First-principles data

We ran HSE06 ΔSCF on r2SCAN+rVV10 geometries on a B atom (bonded to 3 F, and to O of the surface) of intact adsorbed BF3 on hydroxyl-covered monoclinic HfO2(-111) with OH densities of 2.3 nm⁻² (terminal) and 2.3 nm⁻² (bridging) (coverage 0.76 per nm²) (remark: its lab check passed, but had no case like this) and found that its binding energy E_b of the boron 1s level with respect to the vacuum level of the surface without adsorbates (calibrated to one measured line) is 199.44 eV.